DFT results

LaMoO4 (P4/nbm) was studied in r2SCAN+U, where its electron occupation of the 2p subshell per oxygen atom equals 4.8 and its oxygen 2p band centre (filled states only, valence band top at zero) equals -4.34 eV.
Within DFT (r2SCAN), Ti5Ni4P4 (I4/m) is found to have an electron occupation of the 3d subshell per titanium atom of 3.1, an EF-referenced center of mass of the occupied Ti 3d partial DOS of -2.09 eV, an electron occupation of the 3d subshell per nickel atom of 8.9, an EF-referenced center of mass of the occupied Ni 3d partial DOS of -2.39 eV, an electron occupation of the 3p subshell per phosphorus atom of 3.9 and an EF-referenced center of mass of the occupied P 3p partial DOS of -4.96 eV.
Within DFT (r2SCAN), SrAu5 (F-43m) is found to have an electron occupation of the 5d subshell per gold atom of 9.8 and an EF-referenced center of mass of the occupied Au 5d partial DOS of -4.58 eV.
MnCoSn4 (I4/m) was studied in DFT (r2SCAN), where its electron occupation of the 5p subshell per tin atom equals 2.7 and its EF-referenced center of mass of the occupied Sn 5p partial DOS equals -3.78 eV.
NbOF3 (P42/mnm) was studied in r2SCAN+rVV10, where its electron occupation of the 4d subshell per niobium atom equals 2.3, its niobium 4d band centre (filled states only, valence band top at zero) equals -3.74 eV, its electron occupation of the 2p subshell per oxygen atom equals 4.8, its oxygen 2p band centre (filled states only, valence band top at zero) equals -1.26 eV, its electron occupation of the 2p subshell per fluorine atom equals 5.4 and its fluorine 2p band centre (filled states only, valence band top at zero) equals -2.94 eV.
ordered HgI0.5Br0.5 (I4mm) was studied in r2SCAN+rVV10, where its electron occupation of the 5d subshell per mercury atom equals 10, its mercury 5d band centre (filled states only, valence band top at zero) equals -5.78 eV, its electron occupation of the 5p subshell per iodine atom equals 5.5, its iodine 5p band centre (filled states only, valence band top at zero) equals -1.73 eV, its electron occupation of the 4p subshell per bromine atom equals 5.6 and its bromine 4p band centre (filled states only, valence band top at zero) equals -1.97 eV.
Within DFT (r2SCAN), CuMnCrS4 (Imma) is found to have an electron occupation of the 3p subshell per sulfur atom of 4.7 and an EF-referenced center of mass of the occupied S 3p partial DOS of -3.75 eV.
Sn6Te5Se (C2/m) was studied in r2SCAN+rVV10, where its electron occupation of the 5s subshell per tin atom equals 1.9, its EF-referenced center of mass of the occupied Sn 5s partial DOS equals -6.73 eV, its electron occupation of the 5p subshell per tin atom equals 1.9, its electron occupation of the 5s subshell per tellurium atom equals 1.8, its EF-referenced center of mass of the occupied Te 5s partial DOS equals -11.91 eV and its electron occupation of the 5p subshell per tellurium atom equals 4.3.
CeCuPb (P63/mmc) was studied in DFT (r2SCAN), where its electron occupation of the 6s subshell per lead atom equals 1.5, its EF-referenced center of mass of the occupied Pb 6s partial DOS equals -9.01 eV, its electron occupation of the 6p subshell per lead atom equals 3.2 and its EF-referenced center of mass of the occupied Pb 6p partial DOS equals -2.07 eV.
Within DFT (r2SCAN), ErCo(CN)6 (P63/mmc) is found to have an electron occupation of the 5d subshell per erbium atom of 1.2, an erbium 5d band centre (filled states only, valence band top at zero) of -3.40 eV, an electron occupation of the 3d subshell per cobalt atom of 7.6, a cobalt 3d band centre (filled states only, valence band top at zero) of -1.66 eV, an electron occupation of the 2p subshell per carbon atom of 2.4 and a carbon 2p band centre (filled states only, valence band top at zero) of -2.75 eV.
Within DFT (r2SCAN), ZrMnNiAl5 (I4mm) is found to have an electron occupation of the 4d subshell per zirconium atom of 3.5, an EF-referenced center of mass of the occupied Zr 4d partial DOS of -2.40 eV, an electron occupation of the 3d subshell per manganese atom of 5.9, an EF-referenced center of mass of the occupied Mn 3d partial DOS of -2.77 eV, an electron occupation of the 3d subshell per nickel atom of 8.9 and an EF-referenced center of mass of the occupied Ni 3d partial DOS of -2.42 eV.
Within r2SCAN+rVV10, C18H20Cu2I2N2O4S2 (P-1) is found to have an electron occupation of the 2p subshell per nitrogen atom of 2.9, a nitrogen 2p band centre (filled states only, valence band top at zero) of -6.21 eV, an electron occupation of the 1s subshell per hydrogen atom of 0.6, a hydrogen 1s band centre (filled states only, valence band top at zero) of -6.47 eV, an electron occupation of the 3d subshell per copper atom of 9.8 and a copper 3d band centre (filled states only, valence band top at zero) of -1.33 eV.
Y8PtIn2 (C2/m) was studied in DFT (r2SCAN), where its electron occupation of the 4d subshell per yttrium atom equals 2.0, its EF-referenced center of mass of the occupied Y 4d partial DOS equals -1.40 eV, its electron occupation of the 5d subshell per platinum atom equals 8.9, its EF-referenced center of mass of the occupied Pt 5d partial DOS equals -3.87 eV, its electron occupation of the 5s subshell per indium atom equals 1.2 and its EF-referenced center of mass of the occupied In 5s partial DOS equals -5.81 eV.
Sc6Ni2As (Immm) was studied in DFT (r2SCAN), where its electron occupation of the 4p subshell per arsenic atom equals 4.1 and its EF-referenced center of mass of the occupied As 4p partial DOS equals -3.82 eV.
NiSbAs (Pmn21) was studied in DFT (r2SCAN), where its electron occupation of the 4s subshell per arsenic atom equals 1.8, its EF-referenced center of mass of the occupied As 4s partial DOS equals -11.14 eV, its electron occupation of the 4p subshell per arsenic atom equals 3.5 and its EF-referenced center of mass of the occupied As 4p partial DOS equals -3.53 eV.
HgIn2ThI6 (R3) was studied in r2SCAN+rVV10, where its electron occupation of the 5d subshell per mercury atom equals 10, its mercury 5d band centre (filled states only, valence band top at zero) equals -5.14 eV, its electron occupation of the 5s subshell per indium atom equals 1.9, its indium 5s band centre (filled states only, valence band top at zero) equals -3.03 eV, its electron occupation of the 5p subshell per indium atom equals 1.0 and its electron occupation of the 6d subshell per thorium atom equals 2.3.
Cs2U3O8(TeO3)2 (P-1) was studied in DFT (r2SCAN), where its electron occupation of the 5s subshell per tellurium atom equals 1.3, its tellurium 5s band centre (filled states only, valence band top at zero) equals -8.24 eV, its electron occupation of the 5p subshell per tellurium atom equals 1.9, its tellurium 5p band centre (filled states only, valence band top at zero) equals -4.20 eV, its electron occupation of the 2p subshell per oxygen atom equals 4.6 and its oxygen 2p band centre (filled states only, valence band top at zero) equals -2.39 eV.
Within r2SCAN+rVV10, CoTeSe2 (P21/m) is found to have an electron occupation of the 3d subshell per cobalt atom of 7.7, an EF-referenced center of mass of the occupied Co 3d partial DOS of -1.73 eV, an electron occupation of the 5s subshell per tellurium atom of 1.9, an EF-referenced center of mass of the occupied Te 5s partial DOS of -11.47 eV, an electron occupation of the 5p subshell per tellurium atom of 3.9 and an EF-referenced center of mass of the occupied Te 5p partial DOS of -3.18 eV.
Within DFT (r2SCAN), La2CuZn16 (R3m) is found to have an electron occupation of the 3d subshell per zinc atom of 10 and an EF-referenced center of mass of the occupied Zn 3d partial DOS of -7.59 eV.
Li4RhNbO6 (C2) was studied in DFT (r2SCAN), where its electron occupation of the 4d subshell per rhodium atom equals 7.3, its rhodium 4d band centre (filled states only, valence band top at zero) equals -2.41 eV, its electron occupation of the 4d subshell per niobium atom equals 2.6, its niobium 4d band centre (filled states only, valence band top at zero) equals -5.02 eV, its electron occupation of the 2p subshell per oxygen atom equals 5.0 and its oxygen 2p band centre (filled states only, valence band top at zero) equals -3.56 eV.
Within DFT (r2SCAN), BaNd2Mo4O16 (C2/c) is found to have an electron occupation of the 5p subshell per barium atom of 5.9, a barium 5p band centre (filled states only, valence band top at zero) of -9.79 eV, an electron occupation of the 5d subshell per neodymium atom of 1.1, a neodymium 5d band centre (filled states only, valence band top at zero) of -3.01 eV, an electron occupation of the 4d subshell per molybdenum atom of 3.4 and a molybdenum 4d band centre (filled states only, valence band top at zero) of -3.75 eV.
RbDy2Ag3Te5 (Cmcm) was studied in r2SCAN+rVV10, where its electron occupation of the 4p subshell per rubidium atom equals 6.0, its rubidium 4p band centre (filled states only, valence band top at zero) equals -11.54 eV, its electron occupation of the 4d subshell per silver atom equals 9.9, its silver 4d band centre (filled states only, valence band top at zero) equals -4.47 eV, its electron occupation of the 5d subshell per dysprosium atom equals 2.0 and its electron occupation of the 5s subshell per tellurium atom equals 1.8.
P3TeO9 (Cc) was studied in DFT (r2SCAN), where its electron occupation of the 2p subshell per oxygen atom equals 4.8 and its oxygen 2p band centre (filled states only, valence band top at zero) equals -4.76 eV.
Within DFT (r2SCAN), HfMnRh2 (P4/mmm) is found to have an electron occupation of the 5d subshell per hafnium atom of 2.9, an EF-referenced center of mass of the occupied Hf 5d partial DOS of -3.40 eV, an electron occupation of the 3d subshell per manganese atom of 5.4, an EF-referenced center of mass of the occupied Mn 3d partial DOS of -3.21 eV, an electron occupation of the 4d subshell per rhodium atom of 8.4 and an EF-referenced center of mass of the occupied Rh 4d partial DOS of -3.05 eV.